PBEsol on r2SCAN+rVV10 geometries run on perovskite CaTiO3 with 5 Ti replaced by Hf in a supercell of 8 formula units, one SQS realization, zero-stress geometry, s.g. P1, a ≤ b ≤ c in pseudocubic notation (remark: this method missed its lab check) finished: ε∞ along a = 4.99, electronic dielectric constant ε∞ along b = 4.87, high-frequency dielectric constant along c = 4.89